Simulation summary

Formula & Case & Method & Remark & Nuclear quadrupole interaction constant C_Q(¹¹⁵In) [MHz] & Asymmetry parameter of the nuclear quadrupole interaction \\
\hline
low-density a-InGaZnO4 model with ρ = 5.53 g·cm⁻³ & In atom (bonded to 6 O; 2.87 Å from the defect) at interstitial H (charge +1; as a hydroxyl; nearest metals Zn at 2.3 Å, Ga at 2.5 Å, In at 2.6 Å, Zn at 2.8 Å and In at 2.9 Å) & r2SCAN & such values missed their lab check, which had only other elements; a learned potential made the glass & 224 & 0.61 \\